Calculated properties

Within ωB97M-V//ωB97X-D3(BJ), the unimolecular decomposition WI2⁻ → I + WI⁻ in vacuum (remark: not checked against measurements; includes a large, rough spin-orbit shift; a ground state's spin is unsure) is found to have a dissociation energy at 0 K of 3.66 eV.

Within ωB97M-V//ωB97X-D3(BJ), the gas-phase dissociation TaFCl2⁻ → TaFCl + Cl⁻ (remark: not checked against measurements; a ground state's spin is unsure) is found to have a dissociation energy at 0 K of 2.58 eV.

Within ωB97M-V//ωB97X-D3(BJ), the gas-phase dissociation SiF3(OMe)⁻ → SiF2(OMe) + F⁻ (remark: not checked against measurements; the ion is at best metastable) is found to have a dissociation energy at 0 K of 2.95 eV.

Within ωB97M-V//ωB97X-D3(BJ), CrOCl4⁺(g) dissociating from its rearranged geometry to CrOCl3(g) and Cl⁺(g) (remark: not checked against measurements; the double hybrid and the other functionals disagree) is found to have a dissociation energy at 0 K of 4.13 eV.

the gas-phase dissociation ZnMe(OtBu)⁺ → ZnMe + OtBu⁺ (rearranged) was studied in ωB97M-V//ωB97X-D3(BJ) (remark: not checked against measurements), where its dissociation energy at 0 K equals 0.96 eV.

the ReH3⁺ + H dissociation pathway of isolated ReH4⁺ was studied in ωB97M-V//ωB97X-D3(BJ) (remark: not checked against measurements), where its dissociation energy at 0 K equals 2.34 eV.

Within ωB97M-V//ωB97X-D3(BJ), the gas-phase dissociation Cr(CO)3⁺ → Cr(CO)2 + CO⁺ (remark: not checked against measurements; spin-contaminated) is found to have a dissociation energy at 0 K of 9.67 eV.

the gas-phase dissociation RhMeCl⁻ → RhMe + Cl⁻ was studied in ωB97M-V//ωB97X-D3(BJ) (remark: not checked against measurements; a ground state's spin is unsure), where its dissociation energy at 0 K equals 1.90 eV.

Within ωB97M-V//ωB97X-D3(BJ), the gas-phase dissociation SnMe2F⁻ → SnMe2 + F⁻ (remark: not checked against measurements) is found to have a dissociation energy at 0 K of 2.81 eV.

the InBrI⁺ + Br dissociation pathway of isolated InBr2I⁺ was studied in ωB97M-V//ωB97X-D3(BJ) (remark: not checked against measurements), where its dissociation energy at 0 K equals 0.97 eV.

the gas-phase dissociation Ge(SiMe3)Cl3⁺ → Ge(SiMe3)Cl2⁺ + Cl was studied in ωB97M-V//ωB97X-D3(BJ) (remark: not checked against measurements), where its dissociation energy at 0 K equals 1.70 eV.

the gas-phase dissociation ZrF4(py)⁻ → ZrF4⁻ + pyridine (py: pyridine) was studied in ωB97M-V//ωB97X-D3(BJ) (remark: not checked against measurements), where its dissociation energy at 0 K equals 1.50 eV.